Computed values

rev-vdW-DF2//r2SCAN+rVV10 run on TiCl₄ on AlN(0001) covered by F at three-quarters of a monolayer, counted per top Al atom, 1.00 intact molecules per nm² (remark: not checked against measurements; the slab has an unscreened polarization field; a bond of the surface opens) finished: binding energy to the surface (negative if bound) = -2.20 eV
r2SCAN+rVV10 run on acetic acid adsorbed on amorphous SiO2 with 4.1 Si-CH3 per nm², coverage 0.69 per nm², intact (remark: not checked against measurements; one small patch, and a learned potential made the glass; at best metastable, as a reacted form is lower in r2SCAN+rVV10) finished: binding energy to the surface (negative if bound) = -0.59 eV
r2SCAN+rVV10//rev-vdW-DF2 run on Mo(111) with adsorbed SiF₂ (remark: the same calculation in rev-vdW-DF2 missed its lab check) finished: ΔE_ads (negative for stable adsorption) = -3.64 eV, ΔEf (vs. HF(g), SiH₄(g), H₂(g)) = -4.50 eV
RPBE-D3//r2SCAN+rVV10 run on atomic H adsorbed on Ge(100)-(2×1), with one OH and one H on each dimer, and every OH on the same side of the row, coverage 0.78 per nm² (remark: not checked against measurements; at best metastable, as a reacted form is lower in r2SCAN+rVV10; a bond of the surface opens) finished: binding energy to the surface (negative if bound) = -1.53 eV, ΔE_ads relative to ½ H₂(g) = 0.76 eV
r2SCAN+rVV10 run on Hf(OMe)4 adsorbed on diamond(100)-(2×1), with one H on each dimer atom, 0.99 intact molecules per nm² (remark: not checked against measurements; counts from the monomer, though the vapour can be largely dimers) finished: binding energy to the surface (negative if bound) = -0.57 eV
HSE06-D3//r2SCAN+rVV10 run on SiMe3(NH2) adsorbed on hydroxylated α-Al2O3(0001), with 15.3 bridging OH per nm², 0.73 intact molecules per nm² (remark: not checked against measurements) finished: binding energy to the surface (negative if bound) = -0.79 eV
RPBE-D3//r2SCAN+rVV10 run on CoCp2 adsorbed on hydroxylated monoclinic HfO2(-111), with 2.3 terminal OH and 2.3 bridging OH per nm², 0.76 intact molecules per nm² (remark: not checked against measurements) finished: binding energy to the surface (negative if bound) = -0.82 eV
optB88-vdW//rev-vdW-DF2 run on Al(CH3)2Cl adsorbed on Al-terminated γ-TiAl(110) precovered with 8.8 Cl per nm², surface cell area 1.37 nm² (remark: the same calculation in rev-vdW-DF2 missed its lab check on clean surfaces; the surface itself rearranges; the layer rearranges into a lower form than its reference; an adsorbed state may be short-lived; the search may have missed a lower arrangement of the layer; may include a further rebuilding of the surface; the layer is metastable) finished: ΔE_ads (negative for stable adsorption) = -0.50 eV
rev-vdW-DF2 run on atomic N adsorbed on the clean TiN(100) surface, coverage of 0.86 × 10¹⁴ cm⁻² (remark: the same calculation in r2SCAN+rVV10 missed its lab check; a bond of the surface opens) finished: binding energy to the surface (negative if bound) = -4.15 eV, ΔE_ads relative to ½ N₂(g) = 1.01 eV
RPBE-D3//r2SCAN+rVV10 run on EtI adsorbed on Si(100)-(2×1), with one H on each dimer atom, 0.85 intact molecules per nm² (remark: not checked against measurements) finished: binding energy to the surface (negative if bound) = -0.30 eV
RPA@PBEsol//r2SCAN+rVV10 run on acetic acid adsorbed on β-Si3N4(0001) with 6.0 NH2 and 6.0 NH per nm², 0.67 intact molecules per nm² (remark: not checked against measurements) finished: binding energy to the surface (negative if bound) = -0.56 eV
RPBE-D3//r2SCAN+rVV10 run on HfCp(NMe2)3 adsorbed on Si0.5Ge0.5(100)-(2×1), with one Cl on each dimer atom, 0.82 intact molecules per nm² (remark: not checked against measurements; the gap nearly closes, so it's sensitive to the cell and method; one random arrangement of the alloy) finished: binding energy to the surface (negative if bound) = -0.57 eV
r2SCAN+rVV10 run on Ru(EtCp)2 adsorbed on bare Rh(111), 1.01 intact molecules per nm² (remark: this method missed its lab check; partly dissociated, with a bond stretched by over 18%) finished: binding energy to the surface (negative if bound) = -2.17 eV
HSE06-D3//r2SCAN+rVV10 run on ClF3 adsorbed on bare rutile TiO2(110), coverage 0.87 per nm², intact (remark: not checked against measurements; depends on the slab's thickness; at best metastable, as a reacted form is lower in r2SCAN+rVV10) finished: binding energy to the surface (negative if bound) = -0.71 eV
r2SCAN+rVV10 run on HexSH adsorbed on amorphous Si2N2O with 1.7 NH2, 3.4 OH and 3.4 NH per nm², 0.85 intact molecules per nm² (remark: not checked against measurements; one small patch, and a learned potential made the glass; the surface is metastable, as it has a lower form) finished: binding energy to the surface (negative if bound) = -0.81 eV
RPBE//rev-vdW-DF2 run on (CH₃)₂NNH₂(ads) on Ru(0001) with an initial EtCp coverage of 1.9 per nm², surface cell area 1.59 nm² (remark: the same calculation in rev-vdW-DF2 missed its lab check on clean surfaces) finished: ΔE_ads (negative for stable adsorption) = 0.32 eV
vdW-DF2 run on CH₄ on bare NiSi(010), Miller indices referred to the Pnma cell with b as the short axis, 0.89 intact molecules per nm² (remark: not checked against measurements; the thin slab distorts; the surface is metastable, as it has a lower form) finished: binding energy to the surface (negative if bound) = -0.13 eV